Crystal & Symmetry & Method & Result \\
\hline
UCuSn & P63/mmc & DFT-r2SCAN & density of states at the Fermi level with spin-orbit coupling 0.44 per eV per atom \\
rhombohedral Y$_2$PtAl$_6$Si$_4$ & R-3m & DFT-r2SCAN & average interband dielectric loss factor ε″ over the 800–2500 nm band 18 \\
monoclinic Na$_2$Bi$_2$PaSe$_6$ & C2/m & DFT-HSE06 & calculated E$_{gap}$ 2.13 eV \\
monoclinic BiSnF$_5$ & Cm & DFT-r2SCAN & band gap pressure coefficient -52.6 meV/GPa; calculated ∂E$_g$/∂(ln V) 1.23 eV; calculated slope of the minimum direct gap vs. ln(V/V$_0$) 1.59 eV; modulus of hydrostatic compression 23.3 GPa \\